{"compound": "anti-Ruddlesden-Popper Ca₄Sb₂O", "space_group": "I4/mmm", "method": "r2SCAN+rVV10", "ρ_calc [g cm⁻³]": 3.95, "energy relative to competing phases [meV per atom]": -73, "E_coh per atom [eV/atom]": 4.35}